Computed values

We ran PBEsol on Mn2NCl (Pm) and found that its mass density is 4.953 g/cm3, its mean nearest-neighbour (NN) spacing is 1.986 angstrom, its lattice parameter a is 5.556 angstrom, its b is 3.164 angstrom, its unit-cell edge length c is 6.080 angstrom and its conventional-cell β is 91.91 deg.